Simulation summary

formula & symmetry & system & theory & remark & result \\
\hline
S2SeSn3 & P-3m1, #164 & - & DFT-PBE & without LO-TO splitting & maximum zone-center phonon frequency (no LO-TO splitting) 218 1/cm \\
N3Ta2W & R32, #155 & - & DFT (LDA) & - & cell length a 4.996 angstrom; unit-cell parameter c 8.520 angstrom; calculated density 15.90 g cm⁻³; mean distance to the closest neighbouring atom 2.188 angstrom \\
GaN3Sc2 & P-3m1, #164 & (0001)-plane biaxial strain: +0.5% & DFT-HSE06 & - & calculated direct gap Eg,dir 3.241 eV \\
CaCdMn2Bi4 & Pmm2 & - & DFT-PBEsol & doubtful: the result may have an error that comes from the set-up or the analysis & average Cd-site bond length (12 nearest neighbors) 3.258 angstrom \\